First-principles data

Within r2SCAN, Mg$_2$NaKGe$_4$O$_{10}$F$_2$ in C2/m, no. 12 is found to have an average electron effective mass of 0.45 mₑ.